* Gd2GeB2O8 (Pbcn): DFT-r2SCAN largest spin moment within a sphere 6.86 μB, best other order less best altermagnet -0.2 meV per magnetic atom